Simulation summary

(100) slab in vacuum with 4 cation layers cleaved from bulk θ-Al2O3 (space group C2/m), indexed on a 11.8 × 2.9 × 5.6 Å cell, bare | r2SCAN+rVV10 (remark: the same calculation in HSE06 missed its lab check; the k-mesh can miss a band edge) | ionization energy from the bulk VBM averaged over both surfaces 7.05 eV